compound & space group & case & functional & maximum change in position of a host atom [angstrom] \\
\hline
2H-InCuO2 & - & V_O[0], supercell size: 32 atoms & GGA-PBE & 0.363 \\
Cu3Au-type Au3Pd & - & B_i[0], supercell size: 32 atoms & GGA-PBEsol & 0.130 \\
monoclinic SbAs4 & C2/m, monoclinic & As_i[0], supercell size: 30 atoms & GGA-PBE & 1.266 \\
tetragonal barium strontium titanium oxide (BaSrTi2O6) & P4mm, tetragonal & V_O[0] (site 4 of 4), supercell size: 30 atoms & GGA-PBE & 0.231 \\
tetragonal Si8C5Ge3 & P-4, tetragonal & V_Si[0] (4-fold site), supercell size: 32 atoms & GGA-PBEsol & 0.538 \\
rhombohedral Pb2TeS & R-3m, rhombohedral & O_i[0], supercell size: 28 atoms & r²SCAN & 0.628 \\
rhombohedral Zr2Hf2C3N & R-3m, rhombohedral & O_i[0], supercell size: 32 atoms & r²SCAN & 0.160 \\
rhombohedral magnesium cadmium tin oxide (MgCdSn2O6) & R3, rhombohedral & Mg_i[0], supercell size: 40 atoms & GGA-PBE & 0.429 \\
alpha-cristobalite SiO2 & P4_32_12, tetragonal & Si_i[0], supercell size: 24 atoms & LDA & 0.799 \\
orthorhombic yttrium indium nitride (Y3InN4) & Cmmm, orthorhombic & O_i[0], supercell size: 32 atoms & GGA-PBEsol & 0.403 \\
monoclinic barium titanium sulfide (BaTiS3) & Pm, monoclinic & Ba_i[0], supercell size: 30 atoms & GGA-PBE & 1.448 \\
trigonal AlGaNAs & P3m1, trigonal & Li_i[0], supercell size: 32 atoms & GGA-PBE & 0.163 \\
LiInO2 & P4/nmm & neutral Li interstitial, under +1.5% of biaxial strain in the (001) plane (on the ordered crystal's own axes), 32-atom cell & PBE+D3(BJ) & 0.160 \\
trigonal gallium aluminum arsenide (Ga2AlAs3) & P3m1, trigonal & As_i[0], supercell size: 24 atoms & GGA-PBEsol & 0.990 \\
cubic molybdenum indium arsenide (Mo6InAs) & Pm-3, cubic & O_i[0], supercell size: 32 atoms & GGA-PBEsol & 0.305 \\
cubic lithium barium fluoride (LiBaF3) & Pm-3m, cubic & Li_i[0], supercell size: 40 atoms & r²SCAN & 0.580 \\
VMoN2 & P-3m1 & neutral N interstitial, 36-atom cell & r²SCAN & 0.623 \\
MgO & Fm-3m & neutral Li interstitial, 54-atom cell & LDA & 0.224 \\
tetragonal titanium platinum germanide (TiPtGe) & I-4m2, tetragonal & Ge_i[0], +0.8% biaxial strain in the (001) plane of the ordered structure, 24-atom supercell & GGA-PBEsol & 2.274 \\
Li16TaNbP8O & R3 & neutral Li vacancy (site 3 of 8), 27-atom cell & GGA-PBEsol & 0.391 \\
triclinic Zr8CN7 & P-1, triclinic & C_i[0], supercell size: 32 atoms & GGA-PBE & 0.629 \\
hexagonal molybdenum chromium nitride (Mo3CrN4) & P-6m2, hexagonal & H_i[0], supercell size: 32 atoms & GGA-PBEsol & 0.055 \\
scheelite-type ZnCaF4 & - & V_F[0], supercell size: 24 atoms & GGA-PBE & 0.304 \\
stannite ZnCu2GeS4 & - & Cu_i[0], supercell size: 32 atoms & r²SCAN & 0.144 \\